Simulation summary

amorphous ternary oxide containing gallium and zinc in a mole ratio of 1 to 5, O atom (bonded to 4 Zn at 1.92 to 2.20 Å), pristine structure from quench run 2 | r2SCAN with semicore states (remark: such values missed their lab check; a learned potential made the glass) | ¹⁷O quadrupolar coupling constant C_Q: -2.66 MHz
initially bare m-ZrO₂(1̄11) after substitution of 6.8 O/nm² by 2 F per O removed, surface area of 1.33 nm² per cell | r2SCAN+rVV10 | Q_Bader (mean, before modification) of surface Zr that ends up bonded to 1 added F: 2.68 e | average Bader charge on surface Zr atoms with 1 added F, after surface modification: 2.70 e | mean Zr–O back-bond length before modification, for back bonds that stay intact, surface Zr bonded to 1 of the added F: 2.156 angstrom | dbb(Zr–O), mean over intact back bonds, after modification, surface Zr bonded to 1 added F: 2.149 angstrom
magnesia, point defect Na(Mg) | DD-RSH-CAM (remark: a lower state may be missing; this method missed its lab check on levels) | emission bandwidth at 300 K for electron capture by a center of charge 0: 0.81 eV
monoclinic hafnium dioxide [P2₁/c], Nᵢ–Nᵢ center, charge +4, Ci symmetry, local vibrational mode: the highest of 5, shared by the defect's N and N | HSE06 at r2SCAN's lattice (remark: its lab check passed, but had no case like this) | harmonic vibrational frequency: 1082 cm-1
clean cobalt (0001) surface, ordered monolayer of the sulfonic acid C18H38O3S (R-SO3H → RSO3* + ½ H2, R = octadecyl) | r2SCAN+rVV10 on rev-vdW-DF2 geometries (remark: not checked against measurements; a small difference, which magnifies errors) | incremental reaction energy per added molecule (3.17 → 3.81 nm⁻², negative if exothermic): -3.1 eV | incremental reaction energy per added molecule (3.81 → 4.76 nm⁻², negative if exothermic): -3.3 eV
amorphous phase of InGaZnO₄ (3 K/ps quench), In atom (bonded to 5 O; 3.73 Å from the defect) at an O vacancy holding two H (charge +2; as one H on metal and a hydroxyl; the missing O was bonded to 3 Ga; nearest metals Ga at 1.6 Å, Ga at 2.1 Å, Ga at 2.7 Å, Ga at 2.9 Å and In at 3.4 Å) | HSE06 on r2SCAN geometries (remark: such values missed their lab check, which had only other elements; a learned potential made the glass; includes a lasting rearrangement of the glass) | C_Q(¹¹⁵In): -233 MHz
the gas-phase dissociation SiCl2(SMe)⁺ → SiCl2 + SMe⁺ | ωB97M-V//ωB97X-D3(BJ) (remark: not checked against measurements) | ΔE_diss(0 K): 3.95 eV
amorphous oxide with a metal composition of In:Ga:Zn = 4:2:3, O atom (bonded to 3 In; 3.50 Å from the defect) at an O vacancy holding one H (charge +1; as H on metal; the missing O was bonded to 1 In, 1 Ga and 2 Zn; nearest metals Zn at 1.8 Å, Zn at 2.1 Å, In at 2.5 Å, Ga at 2.9 Å and Zn at 3.4 Å) | LAK on r2SCAN geometries (remark: such values missed their lab check; a learned potential made the glass) | ¹⁷O quadrupolar coupling constant C_Q: 5.24 MHz